Calculated properties

Compound  Symmetry  Case  Method  Remark  Result
adsorbate-free Pt(111)  -  one impact of a neutral 6.8 eV Xe atom, θ_i = 45° from the normal, impact parameters b_1 = 0.94 Å and b_2 = 1.90 Å (both top-layer Pt), T_s = 0 K, depth = 0 at the topmost host atom, negative above  r2SCAN molecular dynamics  one trajectory, not a mean  distance from the impinging particle to its closest neighbor after 108.8 fs of simulation time 2.34 Å; distance from the impinging particle to its closest neighbor after 134.4 fs of simulation time 2.35 Å; distance from the impinging particle to its closest neighbor after 189 fs of simulation time 2.94 Å; distance from the impinging particle to its closest neighbor after 241.5 fs of simulation time 3.28 Å; distance from the impinging particle to its closest neighbor after 293.5 fs of simulation time 3.88 Å; distance from the impinging particle to its closest neighbor after 345.8 fs of simulation time 4.74 Å
the reaction SiH4* + Cl* → SiH3* + HCl* on Si-terminated hexagonal MoSi2(10-11)  -  -  r2SCAN+rVV10//rev-vdW-DF2  not checked against measurements  energy of reaction with all species adsorbed separately 0.50 eV
clean silicon (001) 2×1 surface under an equibiaxial in-plane strain of −3.0%  -  reaction 2 Sb (top layer) → Sb2(g) + a dimer vacancy (desorption of a group V dimer) at the two atoms of one dimer (bare Sb and bare Sb), periodic surface cell, 2.22 nm²  r2SCAN+rVV10  not checked against measurements; a structure isn't fully relaxed; its electronic state is in doubt  reaction energy to the separated products 4.78 eV
amorphous SiO2 surface with an OH density of 4.1 nm⁻²  -  etch step (*O)2SiF2 + HF(g) + H2O(g) → (*O)SiF3 + *OH + H2O(g) (HF breaking the Si-O back bond, with H2O as the proton's relay), Si site, starting bonds (Å): F 1.58, F 1.58, O 1.59, O 1.61, cell 1.45 nm²  RPBE//r2SCAN+rVV10  r2SCAN+rVV10 missed its lab check on barriers; a better way to the gas may need less; one patch of a glass that a learned potential made; one site of one small amorphous model; the reference surface relaxed to a lower form; the surface is metastable, as it has a lower form  largest cumulative energy rise from any state to a later one on the reaction and desorption pathway 1.04 eV
monoclinic ZrO2, space group P21/c, doped with iron (18.8% of cation sites) and containing 4.69% compensating oxygen vacancies  -  zero stress, one Zr26Fe6O61 special quasirandom structure (SQS)  hybrid DFT (HSE06)  not checked against measurements; an electronic state is unsure  orientationally averaged ε_∞ 4.55
cubic Cu  Fm-3m  under uniaxial tension along [221], all other stress components relaxed  DFT (r2SCAN)  -  small-strain Young's modulus 193 GPa
cubic AlSb  -  Zn on the Al site, 1E20 defects/cc, defect charge -1, free-carrier scattering off  HSE06 (partly with r2SCAN force constants) + T-matrix and Boltzmann transport  the same calculation in r2SCAN missed its lab check on dopants that give free carriers; the defect's scattering is probably a little low  κ_lat at 300 K with the defect modeled as a pure force-constant perturbation 54.6 W m-1 K-1
O vacancy occupied by two H in amorphous In-Ga-Zn oxide with In:Ga:Zn = 3:1:2  -  averaged across sites  HISS  a learned potential made the glass; not checked against measurements; in r2SCAN it would probably ionise first at some sites; a larger cell would probably lower r2SCAN's barrier at some sites  minimum single-hop activation energy for 2 M–H → M–H + OH (q = 0) 1.35 eV
diamond cubic Si  -  Ga substitutional  hybrid DFT (HSE06)  this charge state isn't settled  nearest-neighbour distance d_NN of Ga (neighbour: Si), charge +1 2.36 Å; off-centre displacement of the Ga atom at charge +1 0.05 Å
Al3Sc  Pm-3m  free-standing 0.72 nm thick (110) film, 5 atomic layers, both faces Al-terminated, with 4.2 N atoms/nm² adsorbed in an ordered layer on the top face, 300 K, current along [1-10]  RPBE on rescaled r2SCAN geometries  not checked against measurements  ballistic Landauer conductance per width 3.89 G₀/nm; Sharvin conductance per unit cross section G_Sh/A 0.412 ×10¹⁵ S/m²; ballistic conductance per unit area normalised by its bulk value 0.733; conductivity relative to bulk at the same constant relaxation time 0.350; ballistic conductance normalised by that of the bare film for the same transport direction 0.627
hydroxylated monoclinic ZrO2(-111), with 4.5 bridging OH per nm²  -  inhibitor layer of acetylacetone (enol) (bound by Hacac + OH* → C5H7O2* + H2O), 1.33 nm² cell  optB88-vdW//r2SCAN+rVV10  r2SCAN+rVV10 missed its lab check on layers' densities and losses  saturation uptake per unit area, until sites run out or further molecules gain over 1.0 eV less than the first 3.0 molecules per nm²
Nb(110) whose terrace holds 3.3 Cl atoms per nm²  -  etch step *NbO + *Cl → NbOCl(g) (the Nb is an adatom, and takes Cl from the terrace), 1.23 nm^2 surface supercell  rev-vdW-DF2//r2SCAN+rVV10  not checked against measurements; the open-shell product is less sure  desorption energy of the volatile product 5.24 eV; E_des of the product from its lowest-energy adsorbed state found 5.64 eV
gaseous PdH2  -  name: palladium dihydride  B2GP-PLYP-D3(BJ)//ωB97X-D3(BJ)  not checked against measurements; a species has a lower, rearranged form  adiabatic ionization energy (rearranged cation) 6.59 eV; electron affinity (vertical) 2.09 eV; adiabatic EA 2.17 eV
*CH3N(CH3)CH2CH2NCH3 → *CH3N(CH3)CH2CH2NCH2 + *H on CoSi2(111) (Si-terminated)  -  -  rev-vdW-DF2  this method missed its lab check  energy barrier for the surface reaction from the adsorbed initial state 1.29 eV
H interstitial in amorphous In-Ga-Zn-O (In:Ga:Zn = 1:3:6)  -  charge state -1, H bonded to Ga (1.64 Å) and Zn (1.92 Å), closest O 2.42 Å away from H  DFT (r2SCAN)  a learned potential made the glass; this method's wavenumbers just missed their lab check  highest-frequency H vibrational mode (harmonic) 1619 cm⁻¹; Bader charge of H -0.45 e
an extra H atom in amorphous Ta4N5  -  mean over cells, at the most stable site  DFT (r2SCAN)  a learned potential made the glass  distance from H to the nearest host atom 1.64 Å; coordination number of H 2.7
cubic AlAs  F-43m  γ-line for a rigid shift of 1/2[1-10] on the (110) plane  PBEsol on r2SCAN geometries  not checked against measurements  γ_usf with in-plane atomic positions held fixed and relaxation along the plane normal 1350 mJ/m²
non-crystalline In–Ga–Zn oxide with [In]:[Ga]:[Zn] = 4:2:3  -  O atom (neighbours Ga at 1.86 Å (which has 4 O), In at 2.18 Å (6 O), In at 2.18 Å (6 O)), sample 5, generated by quenching, no defect introduced  LAK ΔSCF on r2SCAN geometries  not checked against measurements; a learned potential made the glass  O 1s binding energy relative to the average for oxygen in the defect-free film 0.24 eV
SiH2F adsorbed on Si-terminated NiSi2(111)  -  -  rev-vdW-DF2  this method missed its lab check  energy of formation from HF(g), SiH4(g) and H2(g) -1.74 eV
an interstitial O2 molecule in amorphous In-Ga oxide (In:Ga = 1:1)  -  at a site beside a void where it rests at charge 0 as a triplet O2 molecule, with O bonded to no metal, and O bonded to no metal  HSE06 (relaxed in HSE06)  a learned potential made the glass; not checked against measurements, and a related check on crystals missed; one site in one model  E_CBM - E(0/2-) 0.83 eV; E_CBM - E(0/1-) 0.94 eV; E_CBM - E(1-/2-) 0.71 eV
gas-phase dissociative ionization e⁻ + SiMe2 → SiMe⁺ + CH3 + 2 e⁻  -  -  ωB97M-V//ωB97X-D3(BJ)  not checked against measurements  reaction threshold energy from thermochemistry at 0 K 10.01 eV
Al + Nb system (two neutral atoms in free space)  -  lowest electronic state found, head-on collision, vs. center-of-mass energy  scalar-relativistic Hartree-Fock  not checked against measurements  classical turning point at 1 eV 2.079 Å; classical turning point at 3 eV 1.902 Å; classical turning point at 10 eV 1.619 Å; classical turning point at 30 eV 1.318 Å; classical turning point at 100 eV 1.021 Å; classical turning point at 300 eV 0.743 Å
reaction Al(Me-amd)* → Al* + Me-amd* on Al/Ni-terminated NiAl(110)  -  Me-amd: N,N'-dimethylacetamidinate  optB88-vdW//rev-vdW-DF2  the same calculation in rev-vdW-DF2 missed its lab check; the saddle has no imaginary mode on a rigid slab; DFT didn't follow the whole path  energy barrier for the surface reaction from the adsorbed initial state 1.21 eV
fluorinated bixbyite In2O3(111) with 3.4 F/nm²  -  reaction In(acac)2* + F* → In vacancy + InF(acac)2(g) at a top In atom (originally bonded to 3 O and 3 F), 1.78 nm^2 surface supercell  ωB97M-V//r2SCAN+rVV10  not checked against measurements; a state may be metastable  energy change on desorption of the etch product 5.60 eV